formula & symmetry & method & result \\
\hline
Hg$_{3}$SSe$_{2}$ & No. 9 & r2SCAN meta-GGA & average distance between Hg and its 4 nearest neighbours 2.641 angstrom \\
AuInSb (gold indium antimonide) & No. 129 & rSCAN & average DOS within approximately ±0.2 eV of the Fermi level 0.330 states/eV per atom \\
Ba2SrTeS2 & No. 8 & GGA-PBEsol & ε(0) 15 \\
intermetallic Ti$_{2}$Ni$_{5}$Pd & No. 21 & LAK & average DOS within approximately ±0.4 eV of the Fermi level 0.875 states/eV per atom \\